With PBEsol ΔSCF on r2SCAN+rVV10 geometries, we obtain for a surface Zn atom (bonded to O and 2 F, and to 2 F of the adsorbate; 2.7 Å below the adsorbate-free surface's top heavy atom) beside reacted WF6 (split into F5W (on O and Zn) and F (on Zn)) on fluorinated wurtzite ZnO(10-10), with 11.9 F per nm² (coverage 0.75 per nm²) (remark: its lab check passed, but had no case like this; the surface is metastable, as it has a lower form; other products may be lower) a ΔBE(Zn 2p3/2) vs. the substrate peak of 0.99 eV.